Task: estimate the optB88-vdW result for Zn3Mn2Zr in P4/mmm, no. 123.
Answer: electronic density of states near the Fermi level (within about 0.4 eV) 0.685 states/eV per atom and maximum local spin moment 3.192 Bohr magnetons

Task: estimate the HSE06 result for Au2Mn in I4/mmm, no. 139.
Answer: calculated band gap Eg 0.0 eV